Calculated properties

SOGGA gives cubic NbNiCo₄ in F4̄3m a density of states within about 0.2 eV of the Fermi energy of 1.736 states/eV per atom, a near-E_F spin polarization of -66.56 % and a maximum site-projected spin moment of 0.964 μ_B.

HSE06 predicts that CuAl2-type AgIn₂ (-3% biaxial strain in the (001) plane) has a density of states within about 0.2 eV of the Fermi energy of 0.347 states/eV per atom and an average in-plane stress (tensile positive) of -2.412 GPa.